First-principles data

r2SCAN gives amorphous Zr62La38 oxide (remark: a learned potential made the glass) a static dielectric constant ε_0 of 23.138.
r2SCAN predicts that amorphous (SiO2)0.83(Al2O3)0.088(B2O3)0.082 (remark: a learned potential made the glass) has a static dielectric constant ε_0 of 3.925.
r2SCAN predicts that amorphous As15Ge8S68Te9 (remark: a learned potential made the glass) has a static dielectric constant ε_0 of 8.802.
r2SCAN predicts that amorphous (SiO2)0.693(B2O3)0.307 (remark: a learned potential made the glass) has a static dielectric constant ε_0 of 3.529.
r2SCAN gives amorphous Ge47Se37S16 (at.%) (remark: a learned potential made the glass) a static dielectric constant ε_0 of 17.460.
r2SCAN predicts that amorphous (Al2O3)0.532(SiO2)0.387(Y2O3)0.081 (remark: a learned potential made the glass) has a static dielectric constant ε_0 of 8.164.
r2SCAN predicts that amorphous Si36C26N26H12 (2.905 g/cm3) (remark: a learned potential made the glass) has a static dielectric constant ε_0 of 9.796.
r2SCAN predicts that amorphous (ZnO)0.596(In2O3)0.242(SnO2)0.161 (remark: a learned potential made the glass) has a static dielectric constant ε_0 of 15.015.